β-carborundum, interstitial cobalt (Co_i), charge state +1, 2 unpaired electrons, free-carrier scattering neglected by HSE06 (partly with r2SCAN force constants) + T-matrix and Boltzmann transport (remark: the same calculation in r2SCAN missed its lab check on dopants that give free carriers; the defect's scattering is probably a little low; leaves out scattering by the defect's spin or reorientation; may not be converged in the phonon mesh; from a small supercell, whose images affect the defect strongly) → lattice thermal conductivity κ_L (300 K, 1e17 defects/cm³) 537 W/(m K), κ_ph (T = 300 K, n_def = 1 × 10¹⁸ cm⁻³) 511 W/(m K), lattice thermal conductivity at 300 K for a defect concentration of 1 × 10¹⁹ cm⁻³ 402 W/(m K), κ_L at 300 K with 1 × 10²⁰ defects/cm³ 215 W/(m K)